Formula, Space group, System, Method, Net moment [μB/atom]
MnFe3Ni3Co, "Pmm2, no. 25", at 3 GPa, PBEsol, 1.67